DFT results

According to HSE06, a Ge dangling bond (backed by two Ge and one O) with added H near the interface of GeO2 on Ge(001) (0.8 Å into the Ge from interface 1) (remark: one site in one model; a lower structure may be missing; not checked against measurements) has a hydrogen binding energy at ε_F = ε_VBM(Ge), taking interstitial H at a depth of 6.3 Å in Ge as the reference (positive when binding is favourable) of 1.95 eV, a binding energy E_b vs. H_i located 6.3 Å into the Ge (E_F at mid-gap of Ge, positive = bound) of 2.20 eV and an E_bind w.r.t. interstitial H lying 6.3 Å into the Ge (ε_F = E_CBM of Ge, positive if exothermic) of 1.53 eV.